Calculations on a (0001)-oriented surface of SrNi4O8 (strontium nickel oxide) in R-3m with r2SCAN+U (remark: with the H2O split) yield an adsorption energy of H2O on a metal or metalloid ion of -1.85 eV and an adsorption energy of H2O on a metal or metalloid ion less that of NH3 of -0.72 eV.
With DFT-r2SCAN, we obtain for Ni7Pt5 in P2 a bulk modulus of 218 GPa.
With DFT-r2SCAN, we obtain for CrB-type ThRu a formation energy of -0.54 eV/atom. Experiment gives it a formation enthalpy of -121.8 kJ/mol (orthorhombic, 298 K).
With DFT-r2SCAN, we obtain for Ca2Rh3Si (calcium rhodium silicide) in R-3m a calculated band gap of 0.00 eV.
With DFT (LDA), we obtain for the Mo-Ru compound MoRu3 in P-6m2 a net magnetic moment of 0.00 μB/atom.
Calculations on ilmenite-type CuVO3 in R-3 with r2SCAN+rVV10 yield a bulk modulus of 178 GPa.
With r2SCAN+rVV10, we obtain for spinel HgCr2O4 a bulk modulus of 186 GPa.
Calculations on a ZrSiTe(001) slab in P4/nmm with RPBE yield an adsorption energy of N by RPBE of 1.88 eV.
With DFT-r2SCAN, we obtain for the Cs-Hg-Bi compound CsHg2Bi in Pnma a formation energy of -0.29 eV/atom.
With r2SCAN+rVV10, we obtain for VIn31P32 in P-43m a volume of 25.3 Å³/atom.
Calculations on a chlorine substitutional on tellurium in ordered GeTe0.75Se0.25 in R3m with a hydrogen-like model (on r2SCAN+rVV10's band mass) (remark: a hydrogen-like estimate) yield a defect's donor level by HSE06, below the conduction-band bottom of 0.00 eV and a defect's deepest level by HSE06, from the nearer band edge of 0.00 eV.
Calculations on TiMoN2 (titanium molybdenum nitride) in Pmmn with DFT-r2SCAN yield a formation energy of -1.20 eV/atom.
With r2SCAN+rVV10, we obtain for the Ba-Pd compound Ba4Pd in P2/m a largest atomic moment of 0.02 μB, a magnetisation of 0.01 T and a size of the spin polarisation at Fermi level of 8 %.
Calculations on Hg3Cd8TcTe12 (mercury cadmium technetium telluride) in P1 with r2SCAN+rVV10 yield a volume of 34.5 Å³/atom.
Calculations on SrMg15Ta8N24 in P1 with r2SCANh yield a calculated band gap of 4.08 eV.
Calculations on the In-Al compound In6Al7 in R-3m with DFT-r2SCAN yield a bulk modulus of 57 GPa.